First-principles data

Crystal, Space group, System, Method, Remark, VBM depth below vacuum [eV]
rhombohedral Cs4I12Mg3Pb(01-12), R-3m, -, DFT-r2SCAN, -, 5.84
SrTiF6, P42/mcm, (102) surface, DFT-r2SCAN, -, 9.48
orthorhombic Ba2O5Sc2(010), Cmmm, -, DFT-r2SCAN, -, 4.78
rhombohedral AlO3V(01-12), R-3, -, DFT-r2SCAN, -, 4.27
orthorhombic FeNiP6(100), Pna21, spin polarisation off, DFT-r2SCAN, -, 5.27
orthorhombic B2BiCd4NaO10(110), Pnma, -, DFT-r2SCAN, -, 5.71
rhombohedral LaN3W(11-20), -, -, DFT-r2SCAN, -, 5.41
Zn2GaGeSiAs5, C2221, (101) surface, r2SCAN+rVV10, -, 5.26
Ca2MnO4, Pbam, (111) surface, DFT-r2SCAN, -, 3.63
tetragonal BaO5Sr2Ti(101), P4/ncc, -, r2SCAN+U, -, 4.55
monoclinic F7HfLa(100), P21/c, -, DFT-r2SCAN, -, 10.36
orthorhombic GdLuO3(121), Pnma, -, DFT-r2SCAN, -, 5.89
rhombohedral K2Sn2O3, R-3m, (0001) surface, DFT-r2SCAN, -, 2.86
CsCuHfSe3, Cmcm, (010) surface, DFT-r2SCAN, -, 1.45
tetragonal AlLiTe2(001), P-4m2, -, r2SCAN+rVV10, -, 4.06
monoclinic O4PbZr(010), P2/c, -, DFT-r2SCAN, -, 7.24
monoclinic Na4Nb2S11(10-1), C2, -, DFT-r2SCAN, -, 5.59
tetragonal As2BaFe2(001), I4/mmm, -, DFT-r2SCAN, -, 1.17
tetragonal O7PbSm2Zr(112), P4122, -, DFT-r2SCAN, 4f levels left out, 5.83
tetragonal CdMg4S5(120), I-4, -, r2SCAN+rVV10, -, 6.58
monoclinic Ca2Ge3O8(31-1), C2/m, -, DFT-r2SCAN, -, 6.77
NaTl4In5Se10, I4/mcm, (100) surface, r2SCAN+rVV10, -, 5.85
rhombohedral Mg17O32V6(01-12), R-3m, -, DFT-r2SCAN, -, 5.71
GaVO4, P3121, (01-12) surface, r2SCAN+U, -, 8.25
CsBaPtAu, Pmmn, (001) surface, DFT-r2SCAN, -, 1.52
hexagonal O3RbSb(0001), P6322, -, r2SCAN+rVV10, -, 3.85
orthorhombic Cs2Se4Zn3(001), Ibam, -, r2SCAN+rVV10, -, 2.65
orthorhombic Li3O4Ta(010), Pmn21, -, DFT-r2SCAN, -, 6.61
monoclinic CrLa2O6Ru(112), P21/c, -, DFT-r2SCAN, -, 4.33
rhombohedral AsCsNi2O7Si(0001), R-3, -, r2SCAN+U+rVV10, -, 4.16
orthorhombic In2Rb2SeTe3(100), Fmm2, -, r2SCAN+rVV10, -, 3.72
monoclinic H2OZn(100), P21, -, r2SCAN+rVV10, -, 5.84